Relaxed structures from a DFT study of interstitial H near the interface of Si3N4 on Si(001)

They can include metastable forms and reference structures, such as a clean host or a free molecule. Learned potentials proposed many of the starting structures, and made any amorphous part.

A periodic cell (H37N144Si326, charge -1), relaxed in HSE06:
507
Lattice="11.5491 11.5491 0 -11.5491 11.5491 0 0.5542 0.4135 28.1478" pbc="T T T"
Si -4.99 8.938 0.027
Si 6.561 8.945 0.02
N -4.673 15.085 0.045
N 6.874 15.076 0.038
N -0.132 5.009 0.114
N -4.996 10.625 0.129
N 6.55 10.633 0.115
N -0.128 16.549 0.117
H 0.089 5.986 0.257
H 0.093 17.527 0.255
N -7.5 15.498 0.481
N 4.049 15.488 0.469
N -7.393 11.766 0.581
N 4.157 11.767 0.57
Si -1.836 11.997 0.805
Si 9.71 12.003 0.8
Si -1.621 4.546 0.976
Si -1.83 8.467 0.958
Si -1.617 16.092 0.986
Si -1.828 20.028 0.957
Si 2.491 3.464 1.145
Si 2.494 15.007 1.146
Si -9.004 11.521 1.234
Si 2.551 11.514 1.235
Si 5.65 15.348 1.214
Si -5.899 15.352 1.221
Si 2.825 7.719 1.35
Si -5.905 11.404 1.414
Si 5.644 11.407 1.406
Si 2.822 19.268 1.352
Si -6.333 7.829 1.556
Si 5.22 7.832 1.551
Si -1.584 2.364 2.219
Si -1.582 13.908 2.224
Si 2.129 5.657 2.351
Si -1.775 6.384 2.37
Si 2.13 17.203 2.352
Si -1.771 17.937 2.37
Si -5.658 5.803 2.513
Si -1.914 10.197 2.484
Si 9.636 10.204 2.485
Si -5.656 17.358 2.515
Si -9.384 9.64 2.582
Si 2.169 9.636 2.584
Si -5.556 13.46 2.577
Si 5.992 13.46 2.575
Si 2.273 13.349 2.706
Si -9.28 13.355 2.705
Si -5.83 9.673 2.936
Si 5.72 9.676 2.931
Si 0.185 6.052 3.702
Si -3.514 13.705 3.729
Si 8.035 13.707 3.726
Si 0.187 17.601 3.703
Si 0.202 2.147 3.789
Si -3.67 6.049 3.773
Si 0.102 9.879 3.771
Si 0.205 13.694 3.791
Si -3.666 17.6 3.774
Si 0.101 21.43 3.772
Si 3.971 5.769 3.889
Si 3.971 17.317 3.89
Si -3.721 9.845 3.957
Si 7.828 9.847 3.955
Si -7.402 13.476 4.058
Si 4.149 13.475 4.059
Si -7.708 9.735 4.224
Si 3.846 9.733 4.224
Si -3.621 4.076 5.119
Si 0.18 4.107 5.113
Si 0.167 7.922 5.145
Si -3.62 15.626 5.119
Si 0.181 15.655 5.114
Si 0.168 19.472 5.145
Si 0.165 0.224 5.197
Si -3.696 7.883 5.245
Si 7.855 7.885 5.244
Si -3.655 11.815 5.231
Si 0.165 11.77 5.197
Si 7.894 11.816 5.229
Si 3.951 7.697 5.318
Si -7.502 15.474 5.303
Si 4.047 15.473 5.304
Si 3.949 19.247 5.318
Si -7.544 11.67 5.498
Si 4.006 11.668 5.499
Si -1.724 4.056 6.52
Si -1.722 15.604 6.52
Si 2.062 4.031 6.565
Si -5.621 7.838 6.6
Si 2.022 7.845 6.614
Si 5.93 7.834 6.6
Si -1.741 7.857 6.557
Si -1.74 11.726 6.605
Si 9.808 11.726 6.604
Si -5.53 15.577 6.562
Si 2.062 15.579 6.566
Si 6.018 15.578 6.562
Si -1.739 19.406 6.557
Si 2.022 19.394 6.615
Si -5.537 11.733 6.689
Si 2.013 11.749 6.691
Si 6.012 11.731 6.689
Si -9.537 11.752 6.691
Si -1.741 2.148 7.92
Si -1.741 5.946 7.941
Si -1.741 13.697 7.922
Si -1.74 17.495 7.941
Si 2.037 2.154 7.99
Si -5.586 5.93 7.96
Si 2.053 5.932 7.963
Si 5.965 5.928 7.962
Si -9.484 9.767 7.977
Si -5.58 9.754 7.977
Si -1.746 9.766 7.957
Si 2.065 9.765 7.977
Si 5.969 9.75 7.976
Si 9.804 9.766 7.955
Si -5.574 13.694 7.984
Si 2.036 13.701 7.989
Si 5.973 13.693 7.982
Si 2.052 17.48 7.963
Si -3.669 5.948 9.314
Si 0.159 5.931 9.34
Si 4.007 5.955 9.29
Si -3.67 9.74 9.344
Si 7.88 9.732 9.341
Si -7.533 9.774 9.308
Si 4.016 9.769 9.308
Si -7.543 13.704 9.299
Si -3.644 13.698 9.322
Si 4.004 13.701 9.298
Si 7.903 13.697 9.317
Si -3.666 17.492 9.316
Si 0.159 17.48 9.341
Si 4.006 17.504 9.289
Si 0.134 2.15 9.351
Si 0.165 9.742 9.355
Si 0.134 13.697 9.352
Si 0.165 21.293 9.355
Si -7.536 11.734 10.598
Si -3.665 11.733 10.61
Si 0.162 11.721 10.63
Si 4.012 11.729 10.596
Si 7.882 11.727 10.599
Si 11.712 11.724 10.629
Si -3.679 4.065 10.715
Si 0.162 4.06 10.745
Si 3.995 4.07 10.687
Si -3.685 7.819 10.743
Si 4.012 7.844 10.705
Si 7.865 7.812 10.743
Si -3.674 15.612 10.723
Si 0.161 15.608 10.746
Si 3.993 15.617 10.684
Si 4.01 19.395 10.701
Si 0.174 7.815 10.752
Si 0.173 19.365 10.751
Si -5.607 11.778 11.93
Si 5.943 11.767 11.923
Si -1.755 11.669 11.971
Si 2.099 11.746 11.959
Si 9.787 11.665 11.959
Si -9.448 11.757 11.96
Si 5.906 15.63 12.048
Si -1.762 4.072 12.085
Si 2.106 4.079 12.101
Si -5.639 7.831 12.104
Si -1.761 7.783 12.109
Si 2.116 7.825 12.126
Si 5.915 7.824 12.109
Si -5.639 15.634 12.053
Si -1.755 15.616 12.098
Si 2.105 15.625 12.099
Si -1.76 19.326 12.109
Si 2.115 19.38 12.124
Si 9.791 13.604 13.25
Si 2.07 9.85 13.335
Si 9.783 9.753 13.349
Si -5.58 9.874 13.282
Si 5.974 9.868 13.283
Si -1.746 13.603 13.274
Si -5.68 13.679 13.328
Si 5.873 13.668 13.316
Si 2.07 21.407 13.331
Si 2.141 2.104 13.36
Si -1.758 9.756 13.36
Si 2.141 13.645 13.352
Si -1.755 5.916 13.589
Si 2.136 5.928 13.609
Si 5.876 5.91 13.574
Si -1.752 17.462 13.601
Si 2.134 17.479 13.603
Si 5.873 17.462 13.562
Si -3.7 13.572 14.532
Si 7.847 13.569 14.524
Si 0.157 2.023 14.572
Si -7.51 10.035 14.577
Si 4.043 10.011 14.575
Si 0.179 13.558 14.598
Si -3.694 9.744 14.682
Si 7.86 9.742 14.686
Si 0.154 9.761 14.719
Si 0.145 21.321 14.702
Si 4.014 13.729 14.795
Si -7.536 13.766 14.814
Si -3.745 5.846 14.917
Si -3.738 17.394 14.932
Si 0.2 5.908 14.981
Si 0.211 17.466 14.993
Si 4.021 5.919 15.131
Si 4.017 17.474 15.116
Si -3.709 11.727 15.931
Si 7.853 11.729 15.929
Si -7.44 8.227 15.971
Si 4.111 8.215 15.981
Si 0.096 11.708 16.024
Si 11.619 11.723 15.992
Si 0.175 3.776 16.08
Si -3.784 7.869 16.144
Si -7.551 11.845 16.137
Si 4.004 11.815 16.132
Si -3.682 15.284 16.088
Si 0.184 15.324 16.101
Si 7.857 15.288 16.071
Si 7.769 7.872 16.158
Si 0.282 7.956 16.248
Si 0.284 19.53 16.243
Si 3.992 15.345 16.573
Si -7.566 15.371 16.624
H -1.935 9.796 17.116
H 9.626 9.818 17.119
Si -1.758 3.172 17.276
Si -1.813 8.306 17.304
Si -1.861 12.22 17.279
Si 9.688 12.248 17.289
Si -1.739 14.689 17.277
Si -1.805 19.878 17.308
Si 2.348 8.646 17.408
Si -5.531 11.716 17.399
Si 1.988 11.748 17.417
Si 6.027 11.71 17.382
Si -9.6 11.803 17.378
Si 2.348 20.248 17.391
Si -5.651 8.537 17.458
Si 5.899 8.539 17.473
Si 6.164 14.766 17.643
Si -5.374 14.774 17.666
Si 1.82 14.829 17.745
Si 1.777 3.346 17.765
N -5.472 10.138 18.168
N 6.083 10.146 18.165
N -9.452 10.264 18.242
N 2.099 10.206 18.268
N 1.522 1.636 18.43
N 2.785 7.389 18.519
N -5.27 13.107 18.473
N 6.277 13.107 18.452
N 1.634 13.159 18.486
N 2.771 19.001 18.542
N -5.904 7.384 18.732
N 1.203 4.662 18.797
H -5.172 6.687 18.812
H 6.381 6.707 18.82
N 5.659 7.418 18.767
N -1.783 4.025 18.851
H 0.022 7.137 18.867
H -4.733 10.099 18.879
H 6.806 10.106 18.89
N -1.707 15.525 18.865
N -4.84 15.884 18.944
N 6.633 15.884 18.941
N 1.351 16.05 18.948
H 0.044 18.77 18.883
N 4.113 5.119 19.407
Si 4.184 6.827 19.427
N -0.426 9.863 19.435
Si -1.612 11.137 19.394
Si 9.944 11.173 19.417
N 4.015 16.658 19.432
Si 4.175 18.391 19.406
N -0.403 21.458 19.446
Si 1.365 7.148 19.485
Si 1.362 18.914 19.535
Si -1.735 8.702 19.612
Si -1.706 20.278 19.618
Si -3.337 4.078 19.662
Si -0.233 4.323 19.704
Si -3.278 15.601 19.667
H 2.8 3.189 19.801
Si 1.239 10.055 19.801
Si -0.194 15.762 19.761
Si 1.259 21.732 19.789
Si 0.772 1.409 20.03
N -2.802 10.074 20.111
N 8.771 10.081 20.127
Si 0.797 12.869 20.053
Si 2.56 4.628 20.185
N -0.865 12.39 20.225
Si 6.418 13.25 20.212
Si -5.104 13.26 20.232
Si -6.116 15.899 20.201
Si 5.362 15.851 20.186
N 10.672 12.43 20.262
Si 2.472 16.459 20.261
H -1.479 13.173 20.416
N 1.581 8.594 20.51
H 10.051 13.205 20.463
N 1.651 20.309 20.545
N 0.483 2.99 20.597
N -3.671 14.159 20.61
N 7.822 14.182 20.613
N -6.362 14.307 20.746
N 5.1 14.254 20.697
N 0.521 14.434 20.661
N 1.813 6.165 20.759
N 1.598 11.468 20.805
N -9.937 11.579 20.792
N 1.748 17.903 20.806
H -7.538 10.27 20.882
N -2.27 7.772 20.991
H 6.142 8.663 21.05
H 3.972 10.088 20.951
N -2.224 19.313 20.986
N -3.179 5.063 21.079
H -5.424 8.689 21.055
N -3.109 16.588 21.076
N -0.625 5.108 21.244
N 4.155 7.183 21.192
N 4.159 18.727 21.181
N -0.565 16.592 21.267
Si 2.53 7.595 21.501
N -5.541 12.14 21.522
N 6.005 12.122 21.503
Si 2.586 19.29 21.523
H -5.021 5.766 21.605
Si -3.199 9.231 21.595
Si 8.369 9.218 21.597
H -5.005 17.441 21.591
Si -1.971 6.162 21.677
N 6.644 9.232 21.73
N -4.923 9.252 21.738
N 5.771 16.649 21.662
N -5.706 16.719 21.672
Si -1.92 17.694 21.681
N 3.086 15.933 21.808
N 3.197 4.409 21.884
N -7.551 10.426 21.889
N 4.011 10.399 21.919
Si -0.283 3.538 22.006
Si -0.282 15.013 22.041
Si -3.219 15.139 21.99
Si 8.313 15.151 21.983
Si 4.316 5.718 22.219
Si -8.881 11.517 22.22
Si 2.662 11.461 22.219
Si 4.889 13.339 22.15
Si -6.637 13.387 22.171
Si 4.282 17.256 22.207
Si -5.841 10.605 22.296
Si 5.72 10.581 22.286
N 3.173 13.119 22.347
N -1.743 2.805 22.361
H 0.044 8.685 22.417
N -8.349 13.157 22.372
N -1.745 14.31 22.387
H 0.059 20.294 22.477
Si 2.554 3.155 22.844
H -0.524 11.559 22.81
H 11.026 11.592 22.799
Si 2.513 14.653 22.824
N -0.249 7.949 23.045
N -0.229 19.508 23.046
N 2.394 8.062 23.078
N 2.419 19.637 23.112
N 0.849 3.085 23.18
N 8.984 9.543 23.228
N -2.578 9.55 23.227
N 0.836 14.59 23.221
N -2.284 6.428 23.413
N -2.25 17.968 23.415
N -3.526 15.36 23.702
N 8.008 15.357 23.697
Si -1.736 8.088 23.816
N 2.095 10.842 23.794
N -9.451 10.862 23.791
N -0.657 11.531 23.818
N 10.896 11.537 23.807
N -6.094 13.6 23.839
N 5.444 13.573 23.812
Si -1.72 19.635 23.821
N 4.25 5.967 23.939
Si 1.103 7.428 23.929
N -3.319 12.499 23.879
N 8.241 12.504 23.859
Si -2.426 13.962 23.907
Si 9.134 13.973 23.881
N 4.221 17.495 23.915
Si 1.12 18.983 23.937
N -5.49 10.835 24.011
N 6.076 10.822 23.999
N 1.376 5.796 24.122
N 1.372 17.343 24.11
Si -2.318 11.082 24.185
Si 9.239 11.086 24.175
H 4.425 19.486 24.25
H 4.429 7.914 24.251
Si 2.669 9.243 24.265
Si 2.668 20.823 24.298
N 3.07 3.531 24.424
Si 6.603 12.431 24.438
N 3.091 15.069 24.366
Si -3.154 5.323 24.473
Si -4.956 12.44 24.457
H 0.61 16.829 24.539
Si -3.139 16.873 24.478
H 0.628 5.282 24.573
N -7.251 8.843 24.688
N 4.298 8.829 24.675
Si 2.838 16.741 24.747
Si 0.475 2.777 24.808
Si 2.854 5.22 24.756
Si 0.806 11.54 24.768
Si 0.453 14.293 24.841
Si 0.804 23.109 24.764
N -4.506 6.284 24.896
N -4.485 17.839 24.908
N -1.236 2.537 25.04
Si 5.511 5.642 25.036
Si 5.492 17.184 25.018
N -1.253 14.065 25.075
Si 4.472 14.333 25.064
Si -7.078 14.351 25.088
N 1.405 8.451 25.301
Si -5.987 9.777 25.286
Si 5.559 9.769 25.271
N 1.41 20.007 25.315
N 1.302 1.501 25.523
N -1.449 8.403 25.542
N 1.307 13.031 25.534
N -1.443 19.957 25.545
N -6.306 15.693 25.812
N 5.235 15.682 25.788
N 0.416 4.094 25.904
N -2.741 10.831 25.861
N 8.813 10.839 25.851
N 0.413 15.629 25.909
N -2.425 4.883 26.006
N -2.417 16.434 26.016
N 0.342 10.722 26.145
N 0.344 22.282 26.139
Si -1.223 3.726 26.236
Si 0.117 9.046 26.241
N -4.967 12.552 26.203
N 6.584 12.555 26.184
Si 0.117 20.607 26.246
N -4.563 8.831 26.285
N 6.995 8.836 26.282
Si 8.827 9.229 26.347
N -7.613 13.271 26.324
N 3.935 13.268 26.312
Si -1.228 15.27 26.255
Si -4.777 7.064 26.445
Si -2.725 9.22 26.351
N 2.828 5.357 26.506
Si 6.791 7.07 26.455
N -6.784 10.569 26.538
N 4.768 10.568 26.522
N 2.822 16.874 26.49
N 5.216 6.52 26.588
N 5.194 18.059 26.568
Si -9.235 13.271 26.933
Si 2.319 13.256 26.94
H -7.513 10.034 26.985
H 4.026 10.041 26.958
Si -3.545 11.928 27.04
Si 8.004 11.934 27.029
Si -6.504 12.174 27.009
Si 5.05 12.172 26.997
Si 4.451 5.071 27.084
Si 4.448 16.601 27.07
Si 1.435 4.578 27.163
Si 1.431 16.109 27.167
H -1.289 3.24 27.617
H -1.284 14.791 27.638
Si -2.958 5.076 27.672
N -3.757 6.574 27.693
Si -2.951 16.631 27.683
N -3.737 18.135 27.705
Si 0.449 11.072 27.821
Si 0.448 22.635 27.817
N 2.078 3.185 27.938
N -2.515 12.863 27.915
N 9.031 12.868 27.908
N 2.078 14.72 27.943
N 0.051 9.25 28.014
N -9.515 11.892 27.995
N 2.038 11.878 27.998
N 0.053 20.814 28.014
H -3.162 7.306 28.067
H 2.995 8.315 28.069
N -2.707 8.99 28.059
N 8.847 9.005 28.057
H -3.787 14.53 28.131
H 7.767 14.522 28.132
H -3.137 18.864 28.075
H 2.995 19.863 28.07
